Calculated properties

| formula | symmetry | method | result |
|---|---|---|---|
| Ca2TlNaO4 | Imma, orthorhombic | DFT-r2SCAN | CBM effective mass 0.35 m₀ |
| BaSc2Ge3O10 | P21/m | DFT-HSE06 | computed minimum direct band gap 5.69 eV; computed energy gap including spin-orbit interaction 5.67 eV |